DFT results

monoclinic Y$_2$O$_3$ by r2SCAN → formation energy -3.8 eV per atom; vs expt.: Y2O3 (Ia-3): formation enthalpy -1900 kJ/mol (298 K)
NbO$_2$(OCN) (No. 4) by rev-vdW-DF2 → energy above competing phases 155 meV/atom
Sc$_3$SnB (No. 221) by r2SCAN → phonon-limited resistivity at 300 K along the best direction in r2SCAN 55.74 μΩ cm, ratio of the highest to the lowest resistivity by direction in r2SCAN 1, phonon-limited resistivity at 77 K by Ziman's formula in r2SCAN 6.12 μΩ cm, rise of the phonon-limited resistivity with temperature at 300 K in r2SCAN 0.42 % per K, Drude lifetime of the electrons at 300 K 38.0 fs, plasma energy in r2SCAN 1.52 eV
AgHgNO$_3$ (No. 44) by HSE06+D3 → calculated least direct gap 2.39 eV, density 5.75 g/cm³, energy above competing phases 201 meV/atom
CaAl2Si2-type BaCd2As2 (P-3m1) by HSE06 with spin-orbit coupling → excess of the least direct gap over the band gap by HSE06 with spin-orbit coupling 0.00 eV, narrowing of HSE06's band gap by spin-orbit coupling 0.11 eV
TiTc$_3$ (No. 123) by r2SCAN → formation energy -0.3 eV per atom
ThCo2Si2 (I4/mmm) by r2SCAN → density 8.62 g/cm³, energy above competing phases -103 meV/atom, cohesive energy 5.69 eV/atom, states at Fermi level 0.52 per eV per atom
LiSn$_4$Se$_8$ (No. 216) by r2SCAN+rVV10 → density 5.53 g/cm³, energy above competing phases 8 meV/atom, cohesive energy 3.41 eV/atom, states at Fermi level 0.20 per eV per atom